CaIr2Ge2 (#139) / r2SCAN + spin-orbit coupling (remark: The undoped crystal's own electrons and holes change the coefficient by 10 μV/K or more up to 10²¹ per cm³ at 300 K, up to 10²¹ at 600 K and up to 10²¹ at 900 K, and the second set's often at heavier doping and lower temperature too. Those values, of which some even have their sign reversed, hang on the overlap, and on giving electrons and holes the same relaxation time) / a-axis electrical conductivity per relaxation time σ/τ of the undoped material at 300 K 290 ×10¹⁸ per Ω m s / a-axis electrical conductivity per relaxation time σ/τ of the undoped material at 600 K 290 ×10¹⁸ per Ω m s / a-axis electrical conductivity per relaxation time σ/τ of the undoped material at 900 K 290 ×10¹⁸ per Ω m s / undoped conductivity σ along lattice vector c divided by scattering time τ at 300 K 500 ×10¹⁸ per Ω m s / undoped conductivity σ along lattice vector c divided by scattering time τ at 600 K 500 ×10¹⁸ per Ω m s / undoped conductivity σ along lattice vector c divided by scattering time τ at 900 K 500 ×10¹⁸ per Ω m s